First-principles data

Formula	Case	Theory	Remark	Result
clean (100) surface of TiN	reaction NiCp2 → Ni(C5H5)* + C5H5* (NiCp2 = bis(cyclopentadienyl)nickel), at a gas pressure of 10 Pa, in a 1.16 nm² simulation cell	transition-state theory on optB88-vdW//r2SCAN+rVV10	r2SCAN+rVV10 missed its lab check on sticking probabilities; from a constrained structure, not a true saddle; the adsorbed molecule has a nearly broken bond; with estimated vibrations	activation energy of the reaction from the adsorbed state, from the local Arrhenius slope at 250 °C 0.49 eV; common logarithm of the forward reaction rate coefficient (per second, from the adsorbed state) at 250 °C 8.4
a-HfO2 slab with 6.7 surface OH per nm²	reaction [C8H17O3P]H* + Hf(NMe2)4 → [C8H17O3P]Hf(NMe2)3* + HNMe2 (Hf(NMe2)4 = tetrakis(dimethylamido)hafnium) at a full inhibitor layer of octylphosphonic acid (bound by OctPO3H2 + OH* → PC8H17O3* + H* + H2O; 5.0 per nm²), at a gas pressure of 10 Pa, in a 1.19 nm² simulation cell	transition-state theory on optB88-vdW//r2SCAN+rVV10	not checked against measurements; from a constrained structure, not a true saddle; one patch of a glass that a learned potential made; the reference layer relaxed to a lower form; with estimated vibrations	activation energy of the reaction from the adsorbed state, from the local Arrhenius slope at 250 °C 7.48 eV; common logarithm of the forward reaction rate coefficient (per second, from the adsorbed state) at 250 °C -64.5; decadic logarithm of the reaction probability per incident molecule at 250 °C -76.7
bare Ru(0001) slab	reaction Ru(EtCp)2 → C14H17Ru* + H* (by C-H scission; Ru(EtCp)2 = bis(ethylcyclopentadienyl)ruthenium) at a full inhibitor layer of (dimethylamino)dimethyl(octyl)silane (bound by SiMe2(nOct)(NMe2) → SiC12H28N* + ½ H2; 1.9 per nm²), less one molecule per cell,, cell footprint 1.57 nm²	r2SCAN+rVV10	not checked against measurements; the reference layer relaxed to a lower form	apparent activation energy relative to the separated reactants -0.29 eV; activation energy from the adsorbed state 0.96 eV; change in transition-state energy on inhibition, inhibited minus uninhibited, most favourable site on each surface 2.00 eV; ΔE, separated reactants → adsorbed products -1.17 eV
dried amorphous SiO2, with strained, exposed Si and 1.4 free OH per nm²	reaction HfCl4 → HfCl3* + Cl* at a full inhibitor layer of (dimethylamino)trimethylsilane (bound by SiMe3(NMe2) → SiC3H9* + C2H6N*; 0.7 per nm²), 1.45 nm² cell	ωB97M-V//r2SCAN+rVV10	not checked against measurements; one patch of a glass that a learned potential made; the slab has a lower form	apparent activation energy relative to the separated reactants -0.27 eV; activation energy from the adsorbed state 0.79 eV; change in transition-state energy on inhibition, inhibited minus uninhibited, most favourable site on each surface 0.80 eV; ΔE, separated reactants → adsorbed products -1.50 eV
bare Cu(111) slab	tricarbonyl(trimethylenemethane)ruthenium adsorbed on a full inhibitor layer of diethyl sulfide (bound by Et2S → C4H9S* + ½ H2; 2.7 per nm²), less one molecule per cell,, at a gas pressure of 10 Pa, in a 1.48 nm² simulation cell	transition-state theory on rev-vdW-DF2//r2SCAN+rVV10	not checked against measurements; the inhibitors move aside, over an unknown barrier; with estimated vibrations	common logarithm of the fraction of sites occupied by the intact molecule at equilibrium at 250 °C, disregarding reactions -11.7
amorphous Si3N4 with 4.3 NH2 and 4.3 NH per nm², carrying the product of Ru(PhEt)(Et-chd) → Ru(PhEt)* + Et-chd	H2 adsorbed, 1.16 nm² cell	transition-state theory on HSE06-D3(BJ)//r2SCAN+rVV10	not checked against measurements; includes a rearrangement of the surface; one patch of a glass that a learned potential made; the precursor's own reaction is doubtful; the reference surface relaxed to a lower form; the slab has a lower form	Arrhenius activation energy of molecular desorption at 250 °C 0.11 eV; log10(k_des/s⁻¹) for molecular desorption at 150 °C 11.1; log10(k_des/s⁻¹) for molecular desorption at 250 °C 11.4; log10(k_des/s⁻¹) for molecular desorption at 350 °C 11.5; log10(k_des/s⁻¹) for molecular desorption at 450 °C 11.6
bare W(110) slab	tetrakis(dimethylamido)hafnium adsorbed on a full inhibitor layer of phenol (bound by phenol → C6H5O* + ½ H2; 2.7 per nm²), cell footprint 1.48 nm²	optB88-vdW//r2SCAN+rVV10	not checked against measurements	molecular E_ads, negative for exothermic adsorption -1.19 eV
unpassivated a-Al2O3 slab without adsorbates	reaction RuCp2 → Ru(C5H5)* + C5H5* (RuCp2 = bis(cyclopentadienyl)ruthenium), at a gas pressure of 10 Pa, in a 1.11 nm² simulation cell	transition-state theory on optB88-vdW//r2SCAN+rVV10	r2SCAN+rVV10 missed its lab check on sticking probabilities; a lower path may exist; one patch of a glass that a learned potential made	lg(k_rev/s⁻¹), T = 250 °C 4.8